DFT results

RPBE//rev-vdW-DF2 run on the reaction Rh(EtCp)(cod)* → Rh(cod)* + (EtCp)* on Rh(211) precovered with 7.9 O per nm², 1.78 nm² cell, cod: 1,5-cyclooctadiene (remark: it binds differently on the clean surface) finished: change in transition-state energy from the clean surface, with both energies relative to the gas = 1.01 eV
rev-vdW-DF2 run on reaction N2H4* → 2 NH2* on Ru(10-15) precovered with 1.8 PhEt per nm², 1.69 nm² cell, PhEt: ethylbenzene (remark: this method missed its lab check on clean surfaces' barriers; the clean surface's cell may differ in width) finished: change in transition-state energy from the clean surface, with both energies relative to the gas = 0.66 eV
RPBE//rev-vdW-DF2 run on dissociation of adsorbed CH3OH into adsorbed CH2OH and H on Ir(211) at an EtCp precoverage of 1.6 nm⁻², slab cell with a surface area of 1.82 nm² (remark: the barrier may be too high, as the path starts above the reactants' lowest state; the clean surface's cell may differ in width) finished: change in transition-state energy from the clean surface, with both energies relative to the gas = 0.19 eV